Computed values

Task: estimate the rev-vdW-DF2 result for the reaction CHC* → CH* + C* on Al/Cu-terminated η2-CuAl(001) (axes b < c < a) (remark: the surface itself rearranges).
Answer: C···C distance in the TS, breaking bond 2.07 angstrom, magnitude of the TS imaginary frequency with the slab atoms held fixed 330 cm-1, net Bader charge on the adsorbate in the activated complex -2.97 e and ΔE_ZPE‡ for the forward reaction -0.04 eV

Task: estimate the rev-vdW-DF2 result for CHCHCHCHCHCH(ads) → 2 CHCHCH(ads) on Ir(100).
Answer: C···C distance in the TS, breaking bond 1.84 angstrom, magnitude of the TS imaginary frequency with the slab atoms held fixed 521 cm-1, net Bader charge on the adsorbate in the activated complex -0.56 e and ΔE_ZPE‡ for the forward reaction -0.09 eV